ZnMoN2 (space group P63mc, hexagonal) by r2SCANh, of the electrons alone, at long wavelengths => n_max − n_min 0.630, real part of the refractive index 3.491
ZrRh2Cu (space group Fm-3m, cubic) by r2SCAN => calculated density 9.97 g/cm3, E_hull (compound itself excluded from the hull) 75 meV atom⁻¹, atomization energy per atom 5.69 eV/atom, density of states at the Fermi energy 0.79 per eV per atom